When a C dangling bond (three Si back bonds) near the interface of SiO2 with the polar faces of 4H-SiC (0.9 Å into the 4H-SiC from interface 2, the C face, (000-1), of 4H-SiC against SiO2) is calculated with HSE06 (remark: one site in one model; one charge is only metastable; this method failed its lab check), the E_vert(+1 → 0) − E_V in 4H-SiC is 0.31 eV, the relaxation energy after the vertical transition from charge +1 to 0 is 0.45 eV and the offset ΔQ of the potential energy minima in the configuration coordinate diagram, +1/0 is 1.1 amu^½ Å.